compound, space group, system, method, remark, binding-energy shift of the Al 2p photoemission peak from its position in the defect-free material [eV], initial-state contribution to the Al 2p core-level shift relative to the perfect crystal [eV], ΔE_B(Al 2p) due to final-state effects (vs. the pristine host) [eV]
alpha-Al2O3, R-3c, "defect pair of an O-site vacancy and an O-site vacancy (V_O–V_O), charge 0, atom: Al with 4 O at 1.87 to 2.06 Å, 1.7 Å from the defect", r²SCAN ΔSCF, "such values missed their lab check, which had only other elements", -0.92, -0.16, -0.76